r2SCAN run on 4H-SiC, Sc-F pair (Sc_Si–F_i), polytype 4H, defect charge -2, Si position with 4-fold C coordination at 1.88-1.89 Å finished: mean Bader charge per atom for 2 C atoms lying 1.9 Å from the defect center = -2.59 e, mean Bader charge per atom for 2 Si atoms lying 2.2 Å from the defect center = 2.75 e, Bader charge on a single C atom at 2.4 Å from the defect centre = -2.67 e, mean Bader charge per atom for 2 Si atoms lying 2.6 Å from the defect center = 2.71 e, mean Bader charge per atom for 2 C atoms lying 2.8 Å from the defect center = -2.66 e, Bader charge on a single C atom at 3.1 Å from the defect centre = -2.65 e
r2SCAN on r2SCAN+rVV10 geometries run on clean Rh(111) surface, C atom (bonded to 3 C and Ru) of intact adsorbed Ru(EtCp)2, 1.01 nm⁻² coverage (remark: partly dissociated, with a bond stretched by over 18%; a charge-transfer final state, so the main line may lie higher) finished: Bader atomic charge q(C) in the core-hole final state, hole charge counted = -1.21 e, change in adsorbate Bader electron population from the ground state to the core-hole state (overestimates electron transfer) = 0.87
r2SCAN run on Ir (space group Fm-3m), cleavage through a sheet of interstitial C in the (111) plane, 3.91 C per nm² or 1 per 4 primitive cells of the plane, neutral cell, cut between atomic planes 2.22 Å apart, with C on the relaxed surface after cleaving finished: partial charge on carbon from Bader analysis = -0.43 e, d_min(C-Ir) = 1.938 Å, signed perpendicular distance Δz of C above the outermost atom of the host = 1.07 Å
r2SCAN on r2SCAN+rVV10 geometries run on clean anatase-TiO2(101) slab, C atom (bonded to 2 H, C and Al, and to Ti of the surface) of intact adsorbed AlEt3, 0.86 nm⁻² coverage (remark: at best metastable, as a reacted form is lower) finished: ground-state Bader charge of C = -0.66 e, Bader atomic charge q(C) in the core-hole final state, hole charge counted = -1.33 e, change in adsorbate Bader electron population from the ground state to the core-hole state (overestimates electron transfer) = 0.24